Formula	Space group	Case	Theory	Remark	Result
orthorhombic ZrSSe	Pmn2_1, orthorhombic	sheet, 5 layers	r²SCAN+D3(BJ)	-	hole mass (harmonic mean over directions) 0.239 m_e
Ag3TeSe2SF	Cm	-	r2SCAN	-	hole mass (harmonic mean over directions) 0.663 m_e; median energy of the optical transitions 4.266 eV; energy of mixing from Ag3TeS3F and Ag3TeSe3F in the R3m structure 0.594 meV/atom
monoclinic SrS6	C2/c, monoclinic	-	OFR2	-	hole mass (harmonic mean over directions) 0.793 m_e
tetragonal Zn2CdMgO4	I-4m2, tetragonal	-	HSE06	doubtful	hole mass (harmonic mean over directions) 0.651 m_e
CdSnSCl2	Cmcm	-	r2SCAN	-	hole mass (harmonic mean over directions) 1.620 m_e
monoclinic V2ZnMg2O8	C2/m, monoclinic	-	AM05	-	hole mass (harmonic mean over directions) 1.574 m_e
monoclinic GaIn3TeSe2S	P2/m, monoclinic	-	r²SCAN+D3(BJ)	-	hole mass (harmonic mean over directions) 0.255 m_e; energy of mixing from Ga4TeSe2S and In4TeSe2S in the P2/m structure 30.03 meV/atom
monoclinic Ga4Al2Te3S3	Cm, monoclinic	-	rev-vdW-DF2	-	hole mass (harmonic mean over directions) 0.483 m_e
rhombohedral CaSrNF	R3m, rhombohedral	-	r2SCAN	doubtful	hole mass (harmonic mean over directions) 3.090 m_e
BeAg2SnTeS3	P1	-	BEEF-vdW	-	hole mass (harmonic mean over directions) 0.280 m_e; energy of mixing from BeAg2SnS4 and BeAg2SnTe4 in the I-4 structure 18.05 meV/atom
Cd2Sn2P3As	C2	-	r2SCAN	-	hole mass (harmonic mean over directions) 0.119 m_e; shear modulus (Hill average) 30.25 GPa; Young's modulus (Hill average) 78.21 GPa; Poisson's ratio (Hill average) 0.293; longitudinal speed of sound in a polycrystal 4.550 km/s; transverse speed of sound in a polycrystal 2.462 km/s
Rb2SnBr5Cl	I4mm	-	HSE06	doubtful	hole mass (harmonic mean over directions) 1.242 m_e
triclinic GaIn2Sc6Al3N12	P-1, triclinic	-	rev-vdW-DF2	-	hole mass (harmonic mean over directions) 0.690 m_e; energy of mixing from AlSc2InN4 and AlSc2GaN4 in the P2/m structure 6.278 meV/atom
PbZn3SSe3	Pmm2	-	BLYP	doubtful	hole mass (harmonic mean over directions) 0.718 m_e
triclinic Ge2ZnO2Br2	P-1, triclinic	-	r²SCAN+rVV10	doubtful	hole mass (harmonic mean over directions) 1.111 m_e
tetragonal Al2LuLaO6	P4/mmm, tetragonal	-	PBEsol	-	hole mass (harmonic mean over directions) 0.804 m_e; energy of mixing from LaAlO3 and LuAlO3 in the Pm-3m structure 5.253 meV/atom
monoclinic Bi2Ga2Pt4ZrHf3	C2, monoclinic	-	HSE06	-	hole mass (harmonic mean over directions) 0.414 m_e; energy of mixing from Zr2Pt2GaBi and Hf2Pt2GaBi in the I-42d structure -0.385 meV/atom
orthorhombic ordered Ba0.75Sr0.25O2	Immm, orthorhombic	-	PBEsol+D3	doubtful	hole mass (harmonic mean over directions) 2.909 m_e
InSbSSe2	P3m1	-	LDA	-	hole mass (harmonic mean over directions) 0.453 m_e
wurtzite aluminum arsenide	P6_3mc, hexagonal	-	TASK	-	hole mass (harmonic mean over directions) 0.396 m_e
cubic Mg2NH	Fd-3m, cubic	-	SCAN+rVV10	doubtful	hole mass (harmonic mean over directions) 1.165 m_e
monoclinic W3Se2S3Te	Cm, monoclinic	-	r²SCAN+D3(BJ)	-	hole mass (harmonic mean over directions) 0.816 m_e; energy of mixing from W3Se5Te and W3S5Te in the Cm structure -3.076 meV/atom
orthorhombic BiAl2SbO8	Cmmm, orthorhombic	-	PBEsol	-	hole mass (harmonic mean over directions) 1.299 m_e; shear modulus (Hill average) 107.0 GPa; Young's modulus (Hill average) 272.1 GPa; Poisson's ratio (Hill average) 0.272; longitudinal speed of sound in a polycrystal 7.195 km/s
monoclinic Cd2ZnMg3Se3Te3	Cm, monoclinic	-	MS-B86bl	-	hole mass (harmonic mean over directions) 0.280 m_e